Computed values

1T-titanium(IV) sulfide in P-3m1, #164, Ru substituting for Ti, 1 in every 9 substituted by MS0 (remark: doubtful: the moment doesn't fit the electron count, so bands are partly filled on this k-mesh) => calculated widest band gap in the vicinity of the Fermi level 0.271 eV, calculated energy gap between occupied and unoccupied states 0.000 eV [experiment: undoped TiS2 (C6, P-3m1): optical gap = 0.7 eV (298 K, Ti1+xS2, x near 0)]
ordered AlP0.25As0.25Sb0.5 in P3m1, #156, (11-20) slab, 8.3 Å thick by PBEsol => surface energy per unit area 0.55 J/m^2
TiRuRhZn in F-43m, (110) surface, 10.6 Å film by PBEsol => calculated bandgap 0.00 eV
beta-LiSn by r²SCAN+SOC (remark: doubtful: it includes the strain energy of another functional's geometry) => formation energy per atom -0.33 eV atom⁻¹ [experiment: LiSn (ζ): formation enthalpy = -70.2 kJ/mol]